Task: estimate the r²SCAN+U result for V4WO9 in P-1.
Answer: ΔEf -2.36 eV/atom

Task: estimate the r²SCAN+rVV10 result for Cs4MgSb2 in R-3m.
Answer: ΔEf -0.56 eV/atom